DFT results

PBE0 predicts that Cd4SSeTe2 (P-42m) (+6.75% shear strain between [001] and [100]) has a theoretical minimum direct band gap of 1.727 eV.
MS2 predicts that ordered In₀.₂₅Al₀.₇₅Sb (I4̄2m, tetragonal) has a theoretical minimum direct band gap of 1.483 eV.
In the lab, unstrained HgS (red HgS, P3121) shows a band gap of 2.1 eV. HSE06+D3(BJ) gives α-HgS (biaxially strained by +0.8% in the (112̄0) plane) a theoretical minimum direct band gap of 2.216 eV, an elastic strain energy of 0.525 meV per atom and a mean in-plane stress σ∥ (positive = tensile) of 0.473 GPa.
DD-RSH-CAM predicts that tetragonal PbTiO₃ (+1.5% uniaxial deformation along [110]) has a theoretical minimum direct band gap of 4.173 eV.
M06 predicts that InPS3 (Immm) (remark: doubtful: the run may have ended in a false, metastable or unconverged electronic or spin state) has a theoretical minimum direct band gap of 3.454 eV.
DD-RSH-CAM gives AuSiAs (R3m, rhombohedral) (+3% axial strain along [112̄0] at fixed cross-section) a theoretical minimum direct band gap of 1.927 eV.
B3PW91 gives half-Heusler HfIrBi (F4̄3m, cubic) (remark: doubtful: the run may have ended in a false, metastable or unconverged electronic or spin state) a theoretical minimum direct band gap of 0.232 eV.
hybrid DFT (HSE06) gives NaMgAsO₄ (I4̄, tetragonal) (at a pressure of 10 GPa) a theoretical minimum direct band gap of 6.459 eV.